LAK on r2SCAN geometries gives a Ga atom (neighbours O at 1.78, 1.84 and 1.90 Å; nearest metal Zn at 2.68 Å; 1.56 Å from the defect) with the most spin in its sphere at an O vacancy (charge +1; the missing O was bonded to 2 Ga and 1 Zn; nearest metals Ga at 1.6 Å, Ga at 2.0 Å, Zn at 2.4 Å, Zn at 3.1 Å and Zn at 3.2 Å) in amorphous ternary oxide containing gallium and zinc in a mole ratio of 1 to 1 (remark: not checked against measurements; a learned potential made the glass; the isotropic part lacks core polarization; this form is never the stable one in HSE06) an isotropic component of the ⁶⁹Ga hyperfine coupling tensor of 1737 MHz, a smallest-magnitude principal value of the ⁶⁹Ga hyperfine tensor of 1657 MHz, a ⁶⁹Ga hyperfine principal value (intermediate in magnitude) of 1658 MHz and a gallium-69 principal hyperfine parameter A of largest magnitude of 1897 MHz.
optB86b-vdW gives a sliding vdW heterobilayer (top layer HfS₂, bottom layer ZrS₂, 0° twist, initial stacking AbC AbC, final stacking AbC BcA) (bottom-up stacking notation, uppercase anions, strained into a commensurate 1×1 cell) (remark: not checked against measurements; this method probably binds layers somewhat too strongly) an interlayer binding energy (AbC AbC stacking) of 22.05 meV Å⁻², an interlayer slip barrier from AbC AbC stacking of 29.39 meV per unit cell, a sliding energy barrier per unit area, starting from AbC AbC stacking of 2.572 meV Å⁻² and an interlayer sliding barrier out of the AbC BcA stacking of 2.80 meV per unit cell.
r2SCAN+rVV10 gives Mn on Hf's site in 1T-HfS2 (space group P-3m1) a Bader charge of the Mn atom in charge state 0 of 1.37 e and a Bader charge of the Mn atom in charge state -1 of 1.35 e.
r²SCAN gives the recoil ejection of TiCl from the surface of bare TiN(100) + 11.2 Cl/nm² (Ti at z_top − 2.28 Å (z_top = highest atom), TiCl kicked as one unit along the outward normal, bonded to the surface via 1 Ti-N and 4 Ti-Cl, A = 0.71 nm², T = 0 K) (remark: not checked against measurements) a single-point removal energy of neutral TiCl with no geometry optimization of 8.30 eV.
HSE06 gives V_Si-As_Si in 4H-carborundum (global-minimum configuration found for each charge state) (remark: not checked against measurements) a lowest principal elastic dipole moment at charge -2 and E_F = E_v (positive sign: defect expands the lattice) of 3.1 eV, a middle eigenvalue of the elastic dipole tensor, charge state -2, E_F at the valence band maximum (positive for lattice expansion) of 7.8 eV and a largest elastic dipole eigenvalue at charge -2, Fermi energy at the valence-band maximum (positive if the lattice expands) of 14.7 eV.
r²SCAN predicts that an O atom (bonded to 4 Zn; 3.08 Å from the defect) at interstitial H (charge -1; as a hydroxyl; nearest metals Zn at 2.0 Å, Zn at 2.3 Å, Zn at 2.5 Å, Zn at 2.5 Å and Zn at 2.8 Å) in amorphous ternary oxide containing indium and zinc in a mole ratio of 1 to 5 (remark: not checked against measurements; a learned potential made the glass; it may ionize in a larger cell; metals trap two of the electrons, and in HSE06 such forms are almost never as stable as charge +1; without the cell's charged background, about 0.2 eV higher per unit of positive charge; with the core hole its sign may differ) has an O 1s binding energy shift in the initial-state approximation, relative to the O mean in the pristine film of 0.04 eV and a defect-induced initial-state shift in the O 1s binding energy of the same atom of 0.03 eV.
PBEsol gives 2-atom Re nanocluster on adsorbate-free beta-Mo₂N(001) (most stable cluster geometry obtained, surface reaction not included) (remark: the same calculation in r2SCAN+rVV10 missed its lab check; rests on an intact structure that is metastable against reacting with the surface) a binding energy per atom relative to isolated adatoms (positive = bound) of 0.27 eV, an energy to remove one atom from the cluster as an isolated adatom of 0.55 eV, a formation energy per atom relative to the bulk metal of 2.48 eV and an E_b = (E_slab + n E_atom − E_cluster/slab)/n of 6.30 eV.
binary-encounter-Bethe (BEB) theory on G0W0 levels//ωB97X-D3(BJ) gives gaseous GeClI3 (name: chlorotriiodogermane) (remark: not checked against measurements) a Maxwell-averaged electron ionisation rate coefficient ⟨σv⟩ at T_e = 2 eV of 9.9e-16 m³/s, a Maxwell-averaged electron ionisation rate coefficient ⟨σv⟩ at T_e = 3 eV of 7.6e-15 m³/s, a Maxwell-averaged electron ionisation rate coefficient ⟨σv⟩ at T_e = 5 eV of 4.4e-14 m³/s and a Maxwell-averaged electron ionisation rate coefficient ⟨σv⟩ at T_e = 10 eV of 2e-13 m³/s.
r2SCAN on r2SCAN+rVV10 geometries gives an F atom (bonded to C; accepting an H bond from O; one of 2 alike) of intact adsorbed CF2 on hydroxylated (111)-oriented MgO slab with 13.1 bridged OH groups per nm² (surface coverage 1.09 nm⁻²) (remark: at best metastable, as a reacted form is lower) a ground-state partial charge on F from Bader analysis of -0.71 e, a final-state Bader charge of F, including the core-hole charge of 0.04 e and a Bader electrons gained by the adsorbate upon core-hole creation (overestimates the charge transfer) of 0.22.
r2SCAN ΔSCF gives C on O's site next to Ti on Zr's site in monoclinic ZrO2 (space group P21/c) (charge +2, on the O site with 3 Zr at 2.05 to 2.16 Å, atom: O with 1 C at 1.49 Å, 2 Zr at 2.21 to 2.22 Å and 1 Ti at 2.34 Å, 1.5 Å from the defect) (remark: such values missed their lab check) an O 1s core-level shift relative to the same site in the perfect crystal of 1.74 eV, an O 1s XPS chemical shift vs. the mean of all oxygen sites in the defect-free crystal of 1.52 eV, an initial-state contribution to the O 1s core-level shift relative to the same site in the perfect crystal of 1.77 eV and a final-state contribution to the O 1s core-level shift relative to the same site in the perfect crystal of -0.03 eV.
HISS + one-dimensional multiphonon theory with HSE06 coupling predicts that N_O in anatase titanium(IV) oxide (space group I4₁/amd) (net magnetization 2 μB (q = +3), 1 μB (q = +2), metastable geometry for q = +3) (remark: one charge is never the lowest (negative U); a lower electronic state was found; one vibration describes it poorly; other routes probably dominate; depends on where the coupling is taken; such values missed their lab check badly, and real capture can be far faster) has an electron capture cross-section σ_n at 300 K via direct multiphonon emission, defect charge q = +3 before capture of 6.1e-18 cm².
harmonic transition-state theory on optB88-vdW//rev-vdW-DF2 predicts that the elementary step CH₂CCHCCH* → CH₂CCHCC* + H* on the Al/Cu-terminated η2-CuAl(001) surface, with cell axes ordered b < c < a (remark: the same calculation in rev-vdW-DF2 missed its lab check on barriers) has a log10 k_fwd (s⁻¹) at 200 °C of 3.4, a log10 k_fwd (s⁻¹) at 300 °C of 5.2, a log10 k_fwd (s⁻¹) at 400 °C of 6.4, a log₁₀(k_−1/s⁻¹), reverse step, per site with θ = 1 for each reacting adsorbate, T = 300 °C of 5.1 and a log10 of the probability of reaction per surface impingement from the gas at 300 °C of 0.0.
PBEsol on HSE06 geometries gives Moᵢ in wurtzite gallium mononitride (space group P6₃mc) (charge +2, spin 1, about Cs symmetry, nucleus: N with 3 Ga at 1.93 to 1.96 Å and 1 Mo at 2.08 Å, 2.08 Å from the atom with the most spin) a ¹⁴N Fermi contact hyperfine constant of 0.22 MHz, an axial part b of the ¹⁴N hyperfine interaction (A∥ = a_iso + 2b) of -1.89 MHz, a ¹⁴N nuclear quadrupole coupling constant of -1.34 MHz and a N↑ − N↓ in the atom's Voronoi cell of 0.163 electrons.
RPBE on rescaled r2SCAN geometries gives the bound Ar–vacancy pair, with the vacancy on the Ti site, in pentatitanium trisilicide (space group P6₃/mcm) (most stable of the nonequivalent Ti vacancy sites) (remark: not checked against measurements; includes the vacancy's move to another kind of site) a log₁₀ c_v for 50% Ar trapping at 100 °C (c_v in vacancies per host atom) of -15.0, a log₁₀ c_v for 50% Ar trapping at 400 °C (c_v in vacancies per host atom) of -9.0 and a log₁₀ c_v for 50% Ar trapping at 800 °C (c_v in vacancies per host atom) of -6.3.
r2SCAN+rVV10 predicts that the etch step (*Ge)SiF3 + HF(g) + H2O(g) → *GeH + H2O(g) + SiF4(g) (HF breaking the last Si-Ge back bond, with H2O as the proton's relay; once the site has reacted with 2 HF) on 2×1-reconstructed Si₀.₅Ge₀.₅(100) surface, one H per dimer atom (one Si at the site coordinated before the step to F at 1.58, 1.59 and 1.59 Å and Ge at 2.37 Å, 1.22 nm² simulation cell) (remark: one random arrangement of the alloy) has a product-state length of the new Ge-H bond of 1.53 Å.
RPBE gives substitutional W–V_Ni pair diffusion along the Σ3 (111)[1-10] symmetric tilt grain boundary in CsCl-type NiAl (remark: not checked against measurements; a path might leave an antisite behind; a lower path may exist) a ΔE_m ([1-10]) of 2.29 eV, a ΔE_m ([11-2]) of 2.29 eV, a lowest-direction migration energy relative to bulk of -0.04 eV and a migration barrier in the easiest direction minus the bulk's, plus the segregation energy of -0.53 eV.
r²SCAN gives the recoil ejection of SiHCl2 from the surface of Si(110), with one H on each top Si atom, then modified (added HCl: 3.2 per nm²) (kick along the outward normal to the group SiHCl2 as a whole, which has 1 Si-Si bond to the surface and whose Si lies 1.43 Å below the highest atom, 1.25 nm² cell at 0 K) a length of its Si-Si bond to the surface (before the kick) of 2.34 Å, a Si-H interatomic distance within the group, before the kick of 1.47 Å, a mean Si–Cl bond distance within the group prior to the kick of 2.05 Å and a Q_Bader(group) before recoil of -0.22 e.
RPBE//r2SCAN+rVV10 predicts that a neutral Sn atom on Ga's site in clean GaAs(110) (1.35 nm² cell) (remark: r2SCAN+rVV10 missed its lab check) has a surface segregation energy from the 6th atomic layer, negative if favorable of -1.03 eV, a 6th-to-2nd-layer segregation energy, negative when segregation is favoured of -0.39 eV, a segregation energy from the sixth atomic layer to the third atomic layer, negative if favourable of -0.22 eV and an energy change on moving the atom from the sixth to the fourth layer of -0.13 eV.
PBEsol on HSE06 geometries predicts that Ca on Ga's site next to a vacancy of O in β-Ga2O3 (space group C2/m) (charge 0, spin 1/2, on the O site with 3 Ga at a mean 1.91 Å and the Ga site with 6 O at a mean 2.00 Å, about C1 symmetry, nucleus: O with 3 Ga at 1.86 to 1.92 Å, 3.5 Å from the atom with the most spin) (remark: this charge is never the stable one) has a ¹⁷O hyperfine coupling (A_xx + A_yy + A_zz)/3 of -20.9 MHz, an anisotropic part b of the ¹⁷O hyperfine interaction (A∥ = a_iso + 2b) of -1.68 MHz, an oxygen-17 quadrupole coupling constant (QCC) of 6.96 MHz and a N↑ − N↓ in the atom's Voronoi cell of 0.019 electrons.
PBEsol on HSE06 geometries gives Al on Ge's site next to Si on Ge's site in rutile GeO2 (space group P42/mnm) (charge 0, spin 1/2, about Cs symmetry) a total spin population on the Al atoms of 0.00 electrons, a total spin population on the Ge atoms of -0.03 electrons, a total spin population on the O atoms of 1.04 electrons and a total spin population on the Si atoms of -0.01 electrons.
RPBE//r2SCAN+rVV10 gives the etch step (*Ge)SiH2(OH) → *GeH + SiH(OH)(g) (SiH(OH) leaving) on H-Ge(111) surface with each top Ge atom singly terminated (1.25 nm² slab model) (remark: r2SCAN+rVV10 missed its lab check on barriers; the saddle covers only part of the step) a reaction barrier height of 1.98 eV and an overall activation energy (maximum energy rise from any state to any later state, desorption included) of 1.98 eV.
r2SCAN on r2SCAN+rVV10 geometries predicts that one CO molecule in amorphous TiSi2O6 (remark: not checked against measurements; a learned potential made the glass) has an overall permeation barrier along the optimal minimum-energy path (MEP) through the glass, referenced to the isolated gas species (5-cell median) of 1.21 eV.
rev-vdW-DF2 predicts that NiCp(NO) adsorbed on Ni/Si-terminated NiSi(111) precovered with 2.6 H per nm² (lateral cell area: 1.16 nm²) has a d_max(C-C) within the adsorbate of 1.44 Å, a r(Ni–N) within the adsorbate of 1.92 Å and a r(N–O) within the adsorbate of 1.49 Å.
rev-vdW-DF2 predicts that the reaction AlH3(N(CH3)3)* → AlH3* + N(CH3)3* on Al-terminated Al3Ti(110) precovered with 17.9 Ti per nm² (lateral cell area: 1.4 nm²) (remark: this method missed its lab check on clean surfaces' barriers; the program warned about an electronic state; an adsorbed state may be short-lived; it may split as it lands; the surface itself rearranges; further bonds break past the saddle) has a forward activation barrier from the adsorbed reactant of 0.88 eV.